r²SCAN + spin-orbit coupling predicts that n-type carriers in SmBi (samarium monobismuthide) (Fm3̄m) (remark: The undoped crystal's own electrons and holes change the coefficient by 10 μV/K or more up to 10²¹ per cm³ at 300 K, up to 10²¹ at 600 K and up to 10²¹ at 900 K, and the second set's often at heavier doping and lower temperature too. Those values hang on the overlap, and on giving electrons and holes the same relaxation time. r2SCAN can close a real gap. In the DFT code and without spin-orbit coupling, HSE06 gives these bands no gap) has a Seebeck coefficient at 600 K (doping 1e+18 per cm³) of -17 μV/K, a Seebeck coefficient at 600 K (doping 1e+19 per cm³) of -17 μV/K, a Seebeck coefficient at 600 K (doping 1e+20 per cm³) of -17 μV/K and a Seebeck coefficient at 600 K (doping 1e+21 per cm³) of -20 μV/K. r²SCAN + spin-orbit coupling gives holes in wurtzite-stannite Cu2ZnGeS4 (Pmn21) (remark: The undoped crystal's own electrons and holes change the coefficient by 10 μV/K or more up to 10¹⁸ per cm³ at 900 K, and the second set's often at heavier doping and lower temperature too. Those values hang on the gap, and on giving electrons and holes the same relaxation time. r2SCAN usually makes a gap too narrow. HSE06 gives these bands a gap of 1.77 eV) a Seebeck coefficient at 600 K (doping 1e+18 per cm³) of 622 μV/K, a Seebeck coefficient at 600 K (doping 1e+19 per cm³) of 425 μV/K, a Seebeck coefficient at 600 K (doping 1e+20 per cm³) of 240 μV/K and a Seebeck coefficient at 600 K (doping 1e+21 per cm³) of 113 μV/K. r²SCAN + spin-orbit coupling gives holes in Sr2P2O7 (Pnma) a Seebeck coefficient at 600 K (doping 1e+18 per cm³) of 724 μV/K, a Seebeck coefficient at 600 K (doping 1e+19 per cm³) of 525 μV/K, a Seebeck coefficient at 600 K (doping 1e+20 per cm³) of 327 μV/K and a Seebeck coefficient at 600 K (doping 1e+21 per cm³) of 134 μV/K. r²SCAN + spin-orbit coupling gives p-type carriers in La₃Au₃Sb₄ (I4̄3d) (remark: The undoped crystal's own electrons and holes change the coefficient by 10 μV/K or more up to 10¹⁸ per cm³ at 600 K and up to 10¹⁹ at 900 K, and the second set's often at heavier doping and lower temperature too. Those values, of which some even have their sign reversed, hang on the gap, and on giving electrons and holes the same relaxation time. r2SCAN usually makes a gap too narrow. HSE06 gives these bands a gap of 0.77 eV) a Seebeck coefficient at 600 K (doping 1e+18 per cm³) of 445 μV/K, a Seebeck coefficient at 600 K (doping 1e+19 per cm³) of 488 μV/K, a Seebeck coefficient at 600 K (doping 1e+20 per cm³) of 295 μV/K and a Seebeck coefficient at 600 K (doping 1e+21 per cm³) of 116 μV/K.